First-principles data

HSE06 predicts that In₄Nb₃O₁₆Ta (C2) (remark: doubtful: it includes the strain energy of another functional's geometry) has an InTaO₄–InNbO₄ mixing energy (C2 endmembers as reference) of -0.141 meV atom⁻¹.